Simulation summary

| Compound | Symmetry | Case | Functional | Remark | Result |
|---|---|---|---|---|---|
| Mg3TiRh4 | P4/mmm | - | SCAN | - | computed bandgap 0.00 eV |
| Sc3ZrO | Cm | - | r²SCAN | - | nearest-neighbor distance averaged over Zr atoms 2.708 angstrom |
| V6IrAu | Pm-3 | - | r²SCAN | - | ν (Hill average) 0.298; longitudinal sound speed in the polycrystalline material 5.974 km s⁻¹; polycrystalline shear wave velocity 3.203 km s⁻¹; θ_D^el 444.2 K |
| ZrCu5Al7 | C2 | neutral Al-on-Cu antisite (next to 6 Al and 4 Cu), 26-atom cell, from the pure elements | r2SCAN+D3(BJ) | doubtful: it includes the strain energy of another functional's geometry | ΔE_f 0.54 eV |
| TiVO3 | P21/m | - | r²SCAN | - | computed bandgap 0.00 eV |
| CsHg2GaSe4 | - | thin (001)-oriented layer, ca. 9 Å thick, in the ordered crystal's own setting, outermost Hg sites occupied by Cu | GGA-PBEsol | - | maximum local spin moment 0.208 μ_B |
| W2MoGe2Si4 | I4mm | (110) slab, film thickness 4.6 Å | GGA-PBEsol | - | computed bandgap 0.00 eV |
| W4Ir5Zn | P4/mmm | (110) surface, 7.8 Å film | MACE-MPA-0 (machine-learned potential) | - | specific surface energy 2.87 J m-2 |
| HfCoNiIn | F-43m | - | HSE | doubtful: it includes the strain energy of another functional's geometry | E_f -0.50 eV atom⁻¹ |
| Sc3AuO | I4/mcm | neutral O vacancy, 30-atom cell, from the pure elements | r²SCAN | - | ΔE_f 7.09 eV |
| Au3Ag3Al2 | P-62m | - | r²SCAN | - | D(E) averaged from about 0.2 eV below to about 0.2 eV above E_F 0.230 states/eV per atom |
| MgScPt | P-62m | (10-10) slab, film thickness 18.4 Å | r²SCAN | - | vacuum work function 3.43 eV |